First-principles data

DFT (r2SCAN) predicts that diboron trioxide [C2] has a calculated Eg^dir of 7.47 eV.
r2SCAN+U predicts that Cs2MnTeO6 [Imm2] has a calculated Eg^dir of 2.88 eV.
hybrid DFT (HSE06) predicts that Li2Ga2O(BO3)2 [C2] has a calculated Eg^dir of 5.86 eV, a calculated density of 3.02 g/cm^3 and a decomposition energy ΔEd (compound minus competing phases) of 21 meV per atom.
HSE06+D3 predicts that NaPbIF2 [P21/m] has a calculated Eg^dir of 4.51 eV, a calculated density of 5.72 g/cm^3 and a decomposition energy ΔEd (compound minus competing phases) of 52 meV per atom.
r2SCANh gives SrMg2P2 [P-3m1] a calculated Eg^dir of 3.11 eV, a calculated density of 2.84 g/cm^3 and a decomposition energy ΔEd (compound minus competing phases) of -127 meV per atom.
HSE06+D3 gives Hg3S2 [P3221] a calculated Eg^dir of 1.96 eV, a calculated band gap including spin-orbit coupling of 1.71 eV, a calculated density of 9.25 g/cm^3 and a decomposition energy ΔEd (compound minus competing phases) of 29 meV per atom.
Measurements on MgBr2 (P-3m1) find a band gap of 8.2 eV. hybrid DFT (HSE06) gives CdI2-type magnesium dibromide [P-3m1] a calculated Eg^dir of 5.49 eV.
DFT (r2SCAN) gives Ba2CuNbO6 [Fm-3m] a calculated Eg^dir of 1.03 eV.